Relaxed structures from a DFT study of the gas-phase protolysis Al(C2H5)3 + CH3C(O)OH → Al(CH3C(O)O)(C2H5)2 + C2H6

They can include metastable forms and fragments. Learned potentials proposed many of the starting structures.

A free molecule (1 Al, 6 C, 13 H and 2 O atoms, singlet), relaxed in ωB97X-D3(BJ):
22
pbc="F F F"
Al -0.643 -0.37 -0.06
C -0.77 -1.951 1.076
H -0.979 -2.835 0.444
H -1.657 -1.856 1.73
C 0.486 -2.2 1.927
H 0.694 -1.348 2.597
H 0.4 -3.097 2.564
H 1.38 -2.336 1.296
C -1.986 0.318 -1.296
H -2.923 0.507 -0.739
H -2.244 -0.473 -2.024
C -1.548 1.593 -2.036
H -0.635 1.42 -2.629
H -2.319 1.969 -2.73
H -1.322 2.41 -1.331
C 2.592 1.519 0.223
H 3.133 1.517 -0.731
H 3.2 0.987 0.972
H 2.418 2.542 0.581
C 1.294 0.788 0.087
O 1.138 -0.156 -0.756
O 0.293 1.052 0.834

The reactants' complex (1 Al, 8 C, 19 H and 2 O atoms, singlet), relaxed in ωB97X-D3(BJ):
30
pbc="F F F"
Al -0.684 -0.058 0.15
C -2.135 1.091 -0.519
H -2.382 1.844 0.253
H -3.059 0.497 -0.644
C -1.79 1.794 -1.841
H -2.591 2.463 -2.203
H -1.591 1.067 -2.646
H -0.879 2.411 -1.745
C -0.827 -1.034 1.86
H -1.587 -1.831 1.758
H -1.222 -0.361 2.644
C 0.499 -1.654 2.327
H 1.276 -0.884 2.49
H 0.905 -2.358 1.58
H 0.413 -2.211 3.277
C 0.159 -1.161 -1.312
H 0.482 -0.574 -2.192
H 1.008 -1.828 -1.054
C -1.006 -2.082 -1.738
H -0.737 -2.765 -2.561
H -1.874 -1.492 -2.076
H -1.352 -2.707 -0.898
C 2.851 2.208 1.054
H 2.31 3.128 1.303
H 3.678 2.407 0.359
H 3.278 1.781 1.975
C 1.91 1.201 0.474
O 0.687 1.278 0.627
O 2.484 0.221 -0.182
H 1.778 -0.39 -0.52
